DFT results

a free-standing (001) film of 6 cation layers cut from antipolar orthorhombic (Pbca) HfO2 (indexed on a 10.0 × 5.2 × 5.0 Å cell, bare, doped with 2 La for Hf and 1 O vacancy per 52 Å² cell, dopants in the second cation layer) was studied in r2SCAN on r2SCAN+rVV10 geometries (remark: the same calculation in r2SCAN+rVV10 missed its lab check; includes a lasting rearrangement of the host), where its ΔE_seg referenced to the film's central layers (negative if exothermic) equals -0.483 eV per La.
Within r2SCAN on r2SCAN+rVV10 geometries, a slab model of the tetragonal Hf0.5Zr0.5O2 (101) surface (P42/nmc, free-standing, 6 cation layers) (indexed on a 3.6 × 3.6 × 5.2 Å cell, Hf and Zr in alternate planes, bare, doped with 1 La for Hf and 1 F for O per 45 Å² cell, dopants in the second cation layer) (remark: the same calculation in r2SCAN+rVV10 missed its lab check; includes a move of the F to the surface; the doped film is only metastable with the dopants in the middle) is found to have a ΔE_seg referenced to the film's central layers (negative if exothermic) of -0.233 eV per La.
Within LDA on r2SCAN+rVV10 geometries, a free-standing (010) film of 6 cation layers cut from polar orthorhombic (Pca21) ZrO2 (polar axis c, 2×1 cell, bare, doped with 1 La for Zr and 1 interstitial H per 54 Å² cell, dopants in the second cation layer) (remark: the same calculation in r2SCAN+rVV10 missed its lab check; the doped film is only metastable with the dopants in the middle) is found to have a ΔE_seg referenced to the film's central layers (negative if exothermic) of -0.612 eV per La.